First-principles data

cubic Al1 N1 (F-43m), (110) face, film thickness 4.7 Å / HSE03 / valence band maximum below the vacuum level: 5.84 eV [observed: Al1 N1 (P63mc): ionisation energy 9.5 eV (air-exposed epitaxial film, unchanged after sputter and anneal, synchrotron ARUPS)]
hexagonal GaP, (10-10) face, film thickness 6.7 Å / PBE+D3(BJ) / valence band maximum below the vacuum level: 5.31 eV [observed: GaP (F-43m): ionisation energy 6.01 eV]